Calculated properties

| Crystal | Functional | Remark | Electron barrier from the lower sheet into the upper [eV] |
|---|---|---|---|
| MoTe2/MoS2 heterobilayer | r²SCAN+rVV10 with HSE06 band edges | - | 0.387 |
| MoSe2/SnS2 heterobilayer | r²SCAN+rVV10 with HSE06 band edges | - | 1.06 |
| In2Se3-oct/WTe2 heterobilayer | r²SCAN+rVV10 with HSE06 band edges | unreliable, as it has next to no gap | -1.06 |
| WSe2/SnS heterobilayer | r²SCAN+rVV10 with HSE06 band edges | - | -0.529 |
| CaI2/HfS3 heterobilayer | r²SCAN+rVV10 with HSE06 band edges | - | 2.19 |
| Mo0.25W0.75Se2/ZrS2 heterobilayer | r²SCAN+rVV10 with HSE06 band edges | - | 1.34 |
| WS2/Mo0.25W0.75Se2 heterobilayer | r²SCAN+rVV10 with HSE06 band edges | - | -0.191 |
| WTe2/Mo0.75W0.25S2 heterobilayer | r²SCAN+rVV10 with HSE06 band edges | - | 0.435 |